Calculated properties

amorphous SiO2 with 4.1 F per nm², ligand transfer F* + SiCl3(CH3) → Cl* + SiFCl2(CH3), which hands Cl to a top Si atom (originally bonded to 3 O and 1 F), 1.45 nm² cell by ωB97M-V//r2SCAN+rVV10 with a CCSD(T) cluster correction (remark: r2SCAN+rVV10 missed its lab check on barriers; one patch of a glass that a learned potential made; the surface is metastable, as it has a lower form) -> intrinsic activation energy (relative to the adsorbed reactant) 2.18 eV, transition state energy with respect to the separated reactants 1.65 eV, E<sub>a</sub>,rev (from the adsorbed products) 1.88 eV, overall barrier height with desorption, max(E<sub>j</sub> − E<sub>i</sub>) for state j after state i 2.18 eV
amorphous Si3N4 with 4.3 NH2 and 4.3 NH per nm², reaction NH2* + H2S → SH* + NH3 (surface group's replacement), 1.16 nm² cell by rev-vdW-DF2//r2SCAN+rVV10 (remark: not checked against measurements; a higher saddle may lie on the way; its edge-sharing tetrahedra may be unusually reactive; one patch of a glass that a learned potential made) -> E<sub>a</sub> (from the adsorbed state) 0.86 eV, TS energy relative to isolated reactants 0.35 eV
Cl-covered Ge(110), reaction SiH4(g) + Cl* → SiH3* + HCl(g) (exchange with a surface group; the two bonds swap partners) at a surface Ge atom, 1.36 nm² cell by RPBE//r2SCAN+rVV10 (remark: not checked against measurements; includes the strain of a crowded layer) -> activation barrier from the adsorbed state 3.19 eV, E<sub>TS</sub> relative to separated reactants 3.24 eV, overall kinetic barrier for reaction and desorption (largest cumulative climb between any state and a later one) 3.24 eV
α-Al<sub>2</sub>O<sub>3</sub>(0001) fluorinated to 5.1 terminal F and 5.1 bridging F per nm², etch step *AlF2 + HCl(g) → *AlF2-Cl + H (on 1 O) (HCl splitting its H-Cl bond), 1.37 nm² cell by rev-vdW-DF2//r2SCAN+rVV10 (remark: not checked against measurements) -> energy barrier from the adsorbed reactants to the transition state 0.66 eV, TS energy relative to isolated reactants 0.29 eV, back-reaction barrier 0.53 eV, overall E<sub>a</sub> (max. rise from any state to a later state) 0.66 eV
Si<sub>0.5</sub>Ge<sub>0.5</sub>(100), OH-terminated Si and H-terminated Ge in each dimer, on alternate sides of the row, etch step (*GeH)(*Si)2Si(OH) + HF(g) → (*GeH)(*Si)SiF(OH) + *SiH (HF breaking the Si-Si back bond), at a site where one Si atom starts bonded to O at 1.66, Si at 2.35, Si at 2.37, Ge at 2.47 Å, 1.22 nm² cell by rev-vdW-DF2//r2SCAN+rVV10 (remark: r2SCAN+rVV10 missed its lab check on barriers; one random arrangement of the alloy) -> intrinsic activation energy (relative to the adsorbed reactant) 1.59 eV, transition state energy with respect to the separated reactants 0.96 eV, transition-state energy relative to the final state, E<sub>TS</sub> − E<sub>FS</sub> 1.87 eV
hydroxylated hexagonal La2O3(0001), with 10.0 OH per nm², reaction O-H* + Si2Cl6 → O-Si(SiCl3)Cl2* + HCl (first ligand exchange; SiCl3 = trichlorosilyl), 1.20 nm² cell by rev-vdW-DF2//r2SCAN+rVV10 (remark: r2SCAN+rVV10 missed its lab check on barriers; a higher saddle may lie on the way; a lower path may exist; the products lie above the transition state; the saddle covers only part of the step; the saddle may be that of another motion) -> ΔE‡ (largest minimum-to-saddle-point energy rise) 0.03 eV, E<sub>TS</sub> relative to separated reactants -2.34 eV
a-Si<sub>2</sub>N<sub>2</sub>O slab carrying 1.7 NH<sub>2</sub>, 3.4 OH and 3.4 NH per nm² of surface, etch step (*N)(*O)2Si(NH2) + H2O(g) → (*N)(*O)Si(NH2)(OH) + *OH (H2O breaking the Si-O back bond), at the Si that starts bonded to O at 1.63, O at 1.64, N at 1.71 and N at 1.72 Å, whose 1.63 Å bond breaks, 1.18 nm² cell by r2SCAN+rVV10 (remark: this method missed its lab check on barriers; a higher saddle may lie on the way; its edge-sharing tetrahedra may be unusually reactive; one patch of a glass that a learned potential made; one site of one small amorphous model; the surface is metastable, as it has a lower form) -> energy barrier from the adsorbed reactants to the transition state 1.53 eV, TS energy relative to isolated reactants 0.62 eV, back-reaction barrier 0.41 eV
Si(100)(2×1) with two Cl atoms per dimer (one on each Si), etch step Cl2(g) → Cl (held as an anion, near the surface but with no covalent bond to it) + Cl (on the site's own Si and its neighbour Si), with the surface's Si-Si (the named bond) parted (the first reaction of Cl2 near the Si-Si dimer bond of (*Si)2(*SiCl)SiCl; biaxially strained by -2%), 1.14 nm² cell by rev-vdW-DF2//r2SCAN+rVV10 (remark: r2SCAN+rVV10 missed its lab check on barriers; another bond may react more easily) -> energy barrier from the adsorbed reactants to the transition state 0.60 eV, TS energy relative to isolated reactants 0.42 eV, back-reaction barrier 0.48 eV, overall E<sub>a</sub> (max. rise from any state to a later state) 0.60 eV
hydroxylated rutile SnO<sub>2</sub>(110) with 4.7 terminal OH and 4.7 bridging OH per nm², reaction O-H* + Sn(NEtMe)4 → O-Sn(NEtMe)3* + HNEtMe (first ligand exchange), 1.29 nm² cell by HSE06-D3(BJ)//r2SCAN+rVV10 (remark: r2SCAN+rVV10 missed its lab check on barriers; a barrierless path may exist; a lower path may exist; crowded by its periodic images; other bonds change too; sensitive to the slab's thickness) -> activation barrier from the adsorbed state 0.02 eV, E<sub>TS</sub> relative to separated reactants -1.12 eV, activation energy of the reverse reaction starting from the adsorbed products 0.85 eV
amorphous ZrO2, reaction Zr-O + H2S → Zr-SH + H-O of one molecule with one Zr-O bond, at one 2.23 Å bond picked for a low transition state, with the attacked Zr bonded to 6 O, and the leaving O to 4 Zr at angles of 96°, 100° and 121° to the bond by r2SCAN on r2SCAN+rVV10 geometries (remark: barely checked against measurements; a learned potential made the glass; other bonds change too; probably about 0.2 eV too low, to judge by coupled cluster on molecules; the search is unsure in glasses with a metal; includes the molecule's move from another atom, where it may react more easily; the attacked bond doesn't fully break) -> activation energy E<sub>a</sub> from the lowest-energy pre-reaction state at the bond 0.19 eV
otherwise clean InP(111)A-2×2, reaction H2(g) + CH3* → H* + CH4(g) (exchange with a surface group; the molecule's H atom bonds to the surface group's C atom, and the rest of the molecule stays on the surface) at a surface In atom, a neighbouring P bears H, 1.80 nm² cell by ωB97M-V//r2SCAN+rVV10 (remark: not checked against measurements) -> activation barrier from the adsorbed state 1.53 eV, E<sub>TS</sub> relative to separated reactants 1.44 eV, activation energy of the reverse reaction starting from the adsorbed products 2.08 eV, overall kinetic barrier for reaction and desorption (largest cumulative climb between any state and a later one) 1.53 eV
silicon-rich hydrogenated amorphous silicon nitride (SiN:H) with 13% H (modelled as Si52N56H16), reaction Si-N + HCl → Si-Cl + H-N of one molecule with one Si-N bond, at the bond with the lowest transition state found by r2SCAN+rVV10 (remark: barely checked against measurements; the glass is a bond-switching model; probably about 0.2 eV too low, to judge by coupled cluster on molecules; the attacked bond doesn't fully break) -> activation energy E<sub>a</sub> from the lowest-energy pre-reaction state at the bond 0.15 eV
clean AlN(10-10) surface, reaction PH3(g) → PH2* + H* (dissociative adsorption; PH2 goes to the Al atom and H to the N atom) at two bonded surface atoms (bare Al and bare N), 1.23 nm² cell by RPBE//r2SCAN+rVV10 (remark: r2SCAN+rVV10 missed its lab check on barriers) -> E<sub>a</sub> (from the adsorbed state) 0.83 eV, TS energy relative to isolated reactants 0.25 eV, energy barrier in the reverse direction 2.08 eV
clean AlSb(110), reaction Ga(C2H5)3(g) → Ga(C2H5)2* + C2H5* (dissociative adsorption; Ga(C2H5)2 goes to the Sb atom and C2H5 to the Al atom) at two bonded surface atoms (bare Al and bare Sb), 1.61 nm² cell by HSE06-D3(BJ)//r2SCAN+rVV10 (remark: r2SCAN+rVV10 missed its lab check on barriers) -> activation barrier from the adsorbed state 0.01 eV, E<sub>TS</sub> relative to separated reactants -1.45 eV, reverse barrier height E<sub>b</sub>,rev 0.53 eV, energetic span of the reaction path (largest rise from any state to a later one) 0.01 eV
α-PdCl<sub>2</sub> (110) surface, ligand transfer Cl* + Zn(C2H5)2 → C2H5* + ZnCl(C2H5), which hands C2H5 to a top Pd atom (originally bonded to 4 Cl), 1.55 nm² cell by RPBE//r2SCAN+rVV10 (remark: r2SCAN+rVV10 missed its lab check on barriers) -> intrinsic activation energy (relative to the adsorbed reactant) 0.41 eV, transition state energy with respect to the separated reactants 0.88 eV, E<sub>a</sub>,rev (from the adsorbed products) 1.03 eV, overall barrier height with desorption, max(E<sub>j</sub> − E<sub>i</sub>) for state j after state i 0.88 eV